Calculated properties

crystal	symmetry	method	remark	ΔH_mix relative to LaAlO₃ (R3̄c) and LaScO₃ (R3̄c) [meV per atom]
La2ScAlO6	R-3	PBE	doubtful: the cell and its end members may not have kept one structure	5.691